Compound & Space group & Case & Theory & Remark & Calculated band gap Eg [eV] & experiment \\
\hline
Hf2V3Si & No. 166 & - & r2SCAN meta-GGA & - & 0.00 & - \\
Cs2SnSbF & R3m & - & HSE06 hybrid DFT & - & 1.35 & - \\
Ti3Pt2AuO & No. 227 & - & DFT (PBEsol) & - & 0.00 & - \\
Cu3VSeS3 & No. 160 & - & HSE06 hybrid DFT & - & 1.90 & - \\
KYMg4Se4S2 & No. 164 & - & HSE06 hybrid DFT & - & 2.90 & - \\
NdNbO4 & P2/c & start: r²SCAN & GW (G0W0@r2SCAN) & 4f levels left out & 5.45 & - \\
MgGe2Sb2Se2 & R-3m & - & r2SCAN+rVV10 & - & 0.50 & - \\
FeNi4 & No. 87 & - & r2SCAN meta-GGA & - & 0.00 & - \\
K2PdTe & No. 63 & - & HSE06 hybrid DFT & - & 1.59 & - \\
CuAl3SiAs4Te & No. 1 & - & r2SCAN meta-GGA & - & 1.25 & - \\
CdAs2 & No. 33 & - & r2SCAN+rVV10 & - & 1.24 & CdAs2 (I4122): band gap = 1.0 eV (approximate value, crystalline) \\
ThSiO4 & P21/c & - & r2SCAN meta-GGA & - & 5.36 & - \\
GeRu3O8 & No. 47 & - & SCAN & - & 0.19 & - \\
ordered Ge0.75Si0.25S2 & No. 82 & - & DD-RSH-CAM with spin-orbit coupling & - & 4.01 & - \\
AsTeSe2 & No. 1 & - & HSE06 hybrid DFT & - & 0.81 & - \\
NaNiIO6 & No. 149 & - & r2SCAN+U & - & 1.97 & - \\